Simulation summary

Crystal, Space group, experiment, Theory, Result
calcium palladium arsenide CaPd₂As₂, I4/mmm, -, r2SCAN+rVV10, volume per atom 19 Å^3/atom
Zn₂NF (zinc nitride fluoride), Pmc2₁, Zn2NF (phase not stated): band gap = 2.8 eV, r2SCAN+rVV10, theoretical electronic band gap 1.6 eV